Crystal, Space group, System, Functional, Remark, Result
PtTa, "P4/nmm, tetragonal", -, DFT (PBEsol), -, DOS within ~0.2 eV of E_F 0.466 states/eV per atom; Fermi velocity averaged over the Fermi surface 5.559 10⁵ m/s
γ-CsI3Pb, -, -, HSE06 hybrid DFT, -, maximum first-shell bond length around cesium 4.453 Å
Al4AuPt, "P4/mmm, tetragonal", -, HSE06 hybrid DFT, doubtful, DOS within ~0.4 eV of E_F 0.335 states/eV per atom
SSeSnZn, "P2/m, monoclinic", -, optB88-vdW, -, V/N 22.1 Å3/atom
Ir4La4NiPd, "C2/m, monoclinic", -, DFT (PBEsol), -, formation energy per atom -0.59 eV/atom
Pb6SSe5, "C2/m, monoclinic", -, TASK, doubtful, reciprocal of the direction-averaged inverse hole effective mass 0.163 m_e
BiMgO3, "R-3, rhombohedral", -2% biaxial strain in the (10-10) plane, MACE-MPA-0 (machine-learned potential), -, strain-induced change in total energy 7.770 meV atom⁻¹; mean in-plane stress (negative in compression) -4.503 GPa
PbSe4Sr3, "Pmmm, orthorhombic", -, DFT (PBEsol), -, calculated energy band gap 1.87 eV
Ba2O6SnZr, "Fm-3m, cubic", -, DFT-LDA, -, V/N 13.9 Å3/atom
HfS4V, "P-6m2, hexagonal", on the lattice of WHfS4, r2SCAN+D3(BJ), -, mean nearest-neighbour distance 2.457 Å; average distance from the V site to its 6 nearest neighbors 2.407 Å
InNi2, "Fd-3m, cubic", -, HSE06 hybrid DFT, -, formation energy per atom 0.04 eV/atom
Mg2STe4Zn3, "R3m, rhombohedral", "+1.5% biaxial strain in the (11-20) plane, other dimensions held", rev-vdW-DF2, -, calculated E_g^dir 0.908 eV
Ca3N6W2, "I4/mmm, tetragonal", "-3.6% biaxial strain in the (001) plane, other dimensions held", MS2, -, calculated energy band gap 0.00 eV
Cd2Hg2MgO5, "P1, triclinic", -, DFT (PBEsol), -, bulk modulus B 102 GPa
HfOZr, "P3m1, trigonal", -, MACE-MPA-0 (machine-learned potential), -, bulk modulus B 177 GPa
F6H3InTl2, "C2/m, monoclinic", -, DFT (PBEsol), -, crystallographic density D_x 4.659 g/cm3; mean nearest-neighbour distance 1.552 Å; a-axis length 7.323 Å; unit-cell parameter b 12.68 Å; lattice parameter c 5.493 Å; conventional unit-cell parameter β 116.5 degrees
NiPd8RuV2, "C2/m, monoclinic", +0.8% uniaxial strain along [010], r2SCAN+SOC, -, calculated energy band gap 0.00 eV
MoP2, C2/m, on the lattice of NbP2, HSE06 hybrid DFT, -, lowest optical phonon frequency at Γ (imaginary shown as negative) 169.7 cm-1
Zn2STe, P-4m2, -, DFT (PBEsol), without LO-TO splitting, highest optical phonon frequency at Γ 264 cm-1
Al5As3In2P4, "R3m, rhombohedral", -, HSE06 hybrid DFT, -, calculated energy band gap 1.38 eV
BeCdHg2Te4, "I-4, tetragonal", -, MACE-MPA-0 (machine-learned potential), -, bulk modulus B 38 GPa
AcAgKScSe4, "P2/m, monoclinic", -, DFT (PBEsol), doubtful, average ε_∞ 8.086; static refractive index n(0) averaged over directions 2.844
N2NbV, "Imm2, orthorhombic", +1.2% uniaxial strain along [001], DFT (PBEsol), -, a-axis length 2.835 Å; unit-cell parameter b 5.483 Å; lattice parameter c 4.963 Å; crystallographic density D_x 7.399 g/cm3; mean nearest-neighbour distance 2.117 Å; smallest first-neighbour distance of niobium 2.130 Å
WMoRhCu, Pmmm, -, MACE-MPA-0 (machine-learned potential), -, formation energy per atom 0.11 eV/atom
B2S6SiSr, "P1, triclinic", -, r2SCAN+D4, -, calculated E_g^dir 3.220 eV
S4Se2Ti3, "C2/m, monoclinic", at 2 GPa, BEEF-vdW, -, V/N 20.0 Å3/atom
CsRbGeBr2Cl2, I4mm, -, HISS, -, calculated energy band gap 2.05 eV
SbNO, Cc, -, PET-MAD-S 1.6 (machine-learned potential), -, V/N 20.6 Å3/atom
AlAs4B2In, "Pmm2, orthorhombic", -, HLE17, doubtful, reciprocal of the direction-averaged inverse hole effective mass 0.169 m_e
AsCs2F5O, "I4mm, tetragonal", -, vdW-DF-cx, -, V/N 20.1 Å3/atom
C3Hf2Ti2, "I4/mmm, tetragonal", on the lattice of Hf2Mo2C3, DFT (PBEsol), -, DOS within ~0.2 eV of E_F 0.424 states/eV per atom
C2Lu3, "P-3m1, trigonal", -, r2SCAN+SOC, -, DOS within ~0.2 eV of E_F 0.399 states/eV per atom